First-principles data

the Rh Σ5(210) grain boundary with H at interstitial site 1 was studied in PET-MAD (a learned potential), where its ΔE<sub>seg</sub> per defect equals -0.278 eV, its GB energy equals 1.09 J/m² and its excess volume V<sub>ex</sub> equals 0.442 angstrom. a (10-14) grain boundary in Ru, second form, with C in hole 1 and its roomy atom taken out was studied in PET-MAD (a learned potential), where its ΔE<sub>seg</sub> per defect equals -0.911 eV, its GB energy equals 1.84 J/m² and its excess volume V<sub>ex</sub> equals 0.672 angstrom. the C-doped Cu Σ3(111) GB (GB model 2, interstitial site 1, 6× supercell) was studied in r²SCAN (our DFT code, on a learned potential's structure), where its GB resistance-area product (RA) equals 0.4286 fΩ m². oxygen chemisorbed on a one-atom-thick niobium overlayer on the (110) face of molybdenum was studied in the mean of r²SCAN and BEEF-vdW, where its oxygen adsorption energy (θ = 1/4 ML) equals -4.79 eV, its differential adsorption energy of oxygen on going from 1/4 to 1/2 monolayer equals -4.30 eV, its adsorption energy of oxygen on increasing the coverage from 1/2 to 1 ML equals -3.48 eV, its adsorption-induced work-function shift ΔΦ at θ = 1/4 ML equals -0.05 eV, its perpendicular O vibrational frequency at 1/4 ML equals 497 cm^-1 and its surface–subsurface layer swap energy with adsorbed O equals 0.35 eV atom⁻¹. Within PET-MAD (a learned potential), the Cu Σ17(410) GB with S substituting for Cu at the small-volume site is found to have a ΔE<sub>seg</sub> per defect of -0.749 eV, a GB energy of 0.501 J/m² and an excess volume V<sub>ex</sub> of 0.775 angstrom. Within r²SCAN (VASP, unrelaxed), Sb for Si in plane 1 (site 2, with 2 Ti and 2 Si as neighbours) at a contact of amorphous Ti0.50Si0.50 on Si, sample 10 is found to have an impurity segregation energy from the bulk of -1.58 eV and a ΔΦ<sub>Bn</sub> of -0.253 eV. Within OrbMol (a learned potential, on PBE0 structures), ClH<sub>2</sub>Si–Cl bond activation via GeHCl insertion is found to have a BE of the complex of 26.79 kJ/mol and a Δ<sub>r</sub>E of -91.28 kJ/mol. the insertion of SiH(OH) into H3Si-SiH2Cl was studied in HSE06 (PySCF, basis: jun-cc-pV(Q+d)Z), where its activation barrier for insertion equals 5.69 kJ/mol, its Δ<sub>r</sub>E equals -175.69 kJ/mol and its singlet-triplet energy gap ΔE<sub>ST</sub> of the attacker equals 139.95 kJ/mol. Within PET-MAD (a learned potential), O/Ir(111) is found to have an oxygen adsorption energy (θ = 1/4 ML) of -2.75 eV, a differential adsorption energy of oxygen on going from 1/4 to 1/2 monolayer of -2.39 eV, an adsorption energy of oxygen on increasing the coverage from 1/2 to 1 ML of -1.14 eV and a perpendicular O vibrational frequency at 1/4 ML of 480 cm^-1. Within r²SCAN (VASP, relaxed, spin orbit: False), In for Ge in plane 2 (site 3, with 2 Ge and 2 Si as neighbours) at a contact of amorphous Ti0.50(Si,Ge)0.50 on Si0.5Ge0.5, sample 1 is found to have an impurity segregation energy from the bulk of -0.857 eV, a ΔΦ<sub>Bn</sub> of 0.285 eV and a dopant-induced volume change of 4.39 Å³. Within LDA (SIESTA, unrelaxed, minimal basis), the S-decorated Ru (10-11) grain boundary (interstitial site 1 + tight substitutional site) is found to have a GB resistance-area product (RA) of 0.6019 fΩ m². Within r²SCAN (VASP, relaxed), Al for Si in plane 1 (site 1, with 4 Si as neighbours) at a contact of amorphous Pt0.50Si0.50 on Si, sample 1 is found to have an impurity segregation energy from the bulk of -0.466 eV, a ΔΦ<sub>Bn</sub> of 0.214 eV and a dopant-induced volume change of 2.06 Å³. Within BEEF-vdW (VASP, free layers: 2, k points: 12, layers: 4), O/Rh(111) is found to have an oxygen adsorption energy (θ = 1/4 ML) of -1.78 eV and a perpendicular O vibrational frequency at 1/4 ML of 452 cm^-1. Within PET-MAD (a learned potential), O<sub>2</sub> on a Ru(0001)-supported Cu monolayer at -4% strain with no preadsorbed species is found to have an energy barrier for O<sub>2</sub> dissociation of 0.00 eV and an O<sub>2</sub> dissociative adsorption energy E<sub>ads</sub> of -4.90 eV. B_Si at the a-Ti<sub>0.50</sub>Si<sub>0.50</sub>/Si contact (plane 3, site 1, 4 Si neighbours, sample 23) was studied in r²SCAN (VASP, relaxed), where its impurity segregation energy from the bulk equals -0.519 eV, its ΔΦ<sub>Bn</sub> equals 0.402 eV and its dopant-induced volume change equals -10.5 Å³. Within PET-MAD (a learned potential), a Σ3(111) grain boundary in Cu with C in hole 1 and its roomy atom taken out and O for its tight atom, in a 7-fold cell is found to have a ΔE<sub>seg</sub> per defect of -0.293 eV, a GB energy of 0.149 J/m² and an excess volume V<sub>ex</sub> of 0.601 angstrom. Within PET-MAD (a learned potential), Cu Σ3(110) twist GB with C_Cu (loose site) and S_Cu (tight site) is found to have a ΔE<sub>seg</sub> per defect of -0.449 eV and an excess volume V<sub>ex</sub> of 0.978 angstrom. Within a tunnelling model on r²SCAN (VASP, relaxed), Ga_Si at the a-Ti<sub>0.50</sub>(Si,Ge)0.50/Si<sub>0.5</sub>Ge<sub>0.5</sub> interface (sample 3, plane 2, site 1, coordinated by 4 Si) is found to have a log₁₀ of the contact resistance-area product in Ω·cm² of -9.14. P_Si at the a-Ti<sub>0.50</sub>Si<sub>0.50</sub>/Si contact (plane 3, site 4, 4 Si neighbours, sample 14) was studied in a tunnelling model on r²SCAN (our DFT code, unrelaxed), where its log₁₀ of the contact resistance-area product in Ω·cm² equals -9.41. Within PET-MAD (a learned potential), oxygen on a monolayer of Os on Pt(111) at +8.95% strain is found to have an oxygen adsorption energy (θ = 1/4 ML) of -5.73 eV, a differential adsorption energy of oxygen on going from 1/4 to 1/2 monolayer of -4.07 eV, an adsorption energy of oxygen on increasing the coverage from 1/2 to 1 ML of -2.30 eV and a perpendicular O vibrational frequency at 1/4 ML of 379 cm^-1. Within PET-MAD (a learned potential, unrelaxed), P in a void on the film side of the a-Zr<sub>0.50</sub>Si<sub>0.50</sub>/Si interface (sample 2, site 2, coordinated by 3 Zr and 3 Si) is found to have an impurity segregation energy from the bulk of -0.0159 eV. Within PET-MAD (a learned potential), the Σ5(310) boundary of copper with its compressed atomic site left vacant is found to have a ΔE<sub>seg</sub> per defect of -0.526 eV, a GB energy of 1.47 J/m² and an excess volume V<sub>ex</sub> of 0.471 angstrom. Within B3LYP-D4 (Psi4), the reaction of HF and CH3OH with H2FSi-OCH3 is found to have a barrier of -0.303 eV and an energy of reaction (Δ<sub>r</sub>E) of -0.292 eV. the germanium atom moving along the Si⁰–Si³⁺–O pathway in model A of the interface between (110) silicon and SiO<sub>2</sub> (entry 1, with Si–Si distance 2.33 Å and Si–O–Si angle 125°) was studied in PET-MAD (a learned potential), where its ΔE of the hop equals -0.146 eV and its activation barrier E<sub>a</sub> for the diffusion jump equals 0.21 eV.